{"formula": "ordered HfGa0.5Al0.5", "sg": "Cmmm", "case": "biaxially strained by +2% in the (010) plane", "xc": "PET-OMAD-S (machine-learned potential)", "total energy per atom referenced to zero strain [meV per atom]": 8.574, "avg. in-plane stress (+ = tension) [GPa]": 3.441}